With r²SCAN, we obtain for AuAl (space group P21/m, No. 11) (+1.5% uniaxial strain along [001]) a longest Au bond length in the first coordination shell of 3.310 Å.

With DFT-LDA, we obtain for inverse Heusler Mn2CoAl (+1.8% shear strain between [110] and [001]) (remark: doubtful) a magnetization M of 0.50 μB per atom. When unstrained Mn2CoAl (inverse Heusler, F-43m) is measured, the saturation moment per atom is 0.5 μB.

Calculations on RuCoNiSi6 (space group Imm2, No. 44) (at 3 GPa) with r²SCAN yield a lattice parameter a of 3.757 Å, a b-axis length of 5.535 Å, a unit cell dimension c of 11.41 Å, a mass density of 5.419 g cm⁻³, a mean nearest-neighbour distance of 2.307 Å and a min. Si–1NN distance of 2.289 Å.

With GGA-PBEsol, we obtain for KLaSn2O6 (space group P4/mmm, No. 123) (+2.4% uniaxial strain along [100]) (remark: doubtful) a directionally averaged hole effective mass (harmonic mean) of 1.797 m_e.

With r²SCAN, we obtain for SrCa3Pt2Pd (space group R3m) (R3m order with 50% unlike pairs) a lattice parameter a of 4.953 Å, a unit cell dimension c of 24.70 Å, a mass density of 6.689 g cm⁻³ and a mean nearest-neighbour distance of 2.989 Å.

Calculations on Ag8Al (space group I4/mmm, No. 139) with GGA-PBEsol yield a formation energy per atom of -0.04 eV atom⁻¹.

With PET-OMat-S (machine-learned potential), we obtain for Pd6Si (space group P4/mmm, No. 123) (at 4 GPa) an atomic volume of 15.1 Å^3/atom.

Calculations on Ba2MnNbO6 (space group Fm-3m) with r2SCAN+SOC (remark: not the ground state) yield an average DOS within approximately ±0.2 eV of the Fermi level of 0.172 states/eV per atom, a largest atomic spin magnetic moment of 3.727 μB and a magnitude of the largest atomic orbital magnetic moment of 0.013 μB.